Formula & Case & Functional & Remark & ¹⁷O C_Q [MHz] \\
\hline
amorphous InGaZnO4 of low density (4.75 g/cm³) & O atom (bonded to 1 In, 1 Ga and 1 Zn; 3.77 Å from the defect) at interstitial H (charge -1; as a hydroxyl; nearest metals Ga at 2.3 Å, Zn at 2.5 Å, Ga at 2.7 Å, Ga at 2.8 Å and Zn at 3.0 Å) & HSE06 on r2SCAN geometries & such values missed their lab check; a learned potential made the glass; it may ionize in a larger cell; metals trap two of the electrons, and in HSE06 such forms are almost never as stable as charge +1; includes a lasting rearrangement of the glass & 6.35 \\